| crystal | case | theory | remark | mean initial-state O 1s core-level shift (CLS) in binding energy vs. the same atoms without the defect [eV] |
|---|---|---|---|---|
| amorphous InGaZnO4 generated with a cooling rate of 270 K/ps | 9 non-hydroxyl O atoms (those within 4 Å of the defect) at interstitial H (charge -1; as a hydroxyl; nearest metals Ga at 2.2 Å, In at 2.6 Å, In at 2.6 Å, Zn at 2.9 Å and In at 3.4 Å) | r2SCAN meta-GGA | not checked against measurements; a learned potential made the glass; it may ionize in a larger cell; metals trap two of the electrons, and in HSE06 such forms are almost never as stable as charge +1; without the cell's charged background, about 0.2 eV higher per unit of positive charge | -0.16 |